Computed values

## a-In-Ga-O (cation ratio In:Ga = 3:1), In atom (with a share of the trapped electrons; neighbours O at 2.24, 2.25, 2.30 and 2.33 Å; nearest metal In at 3.01 Å; 1.65 Å from the defect) at an O vacancy (charge 0; the missing O was bonded to 3 In and 1 Ga; nearest metals In at 1.7 Å, In at 2.0 Å, Ga at 2.4 Å, In at 2.7 Å and In at 3.6 Å)
LAK on r2SCAN geometries results
remark: such values missed their lab check, which had only other elements; a learned potential made the glass
¹¹⁵In NMR quadrupolar coupling parameter C_Q: -227 MHz
EFG asymmetry parameter η: 0.27